With transition-state theory on rev-vdW-DF2//r2SCAN+rVV10, we obtain for the reaction Hf(NMe2)4 → C8H23HfN4* + H* (by C-H scission; Hf(NMe2)4 = tetrakis(dimethylamido)hafnium) at a full inhibitor layer of hexanethiol (bound by HexSH → C6H13S* + ½ H2; 6.1 per nm²), less one molecule per cell, on clean W(110) surface (1.48 nm² supercell, gas pressure 10 Pa) (remark: not checked against measurements; from a constrained structure, not a true saddle; the final products' energy is unknown; the inhibitors move aside, over an unknown barrier; the reference layer relaxed to a lower form; with estimated vibrations) a lg(r_net / s⁻¹) per site, competing pathways excluded, T = 150 °C of -72.3, a lg(r_net / s⁻¹) per site, competing pathways excluded, T = 250 °C of -59.8 and a lg(r_net / s⁻¹) per site, competing pathways excluded, T = 350 °C of -51.3.
Calculations on the reaction Ru(chd)(CO)2* → Ru(CO)2* + chd* on Ru(10-15) (chd: 1,3-cyclohexadiene) with rev-vdW-DF2 (remark: this method missed its lab check; the barrier may be far too high, as the path may not begin at the reactant's lowest pose) yield an ETS − EIS, with the adsorbed reactant as initial state of 0.89 eV.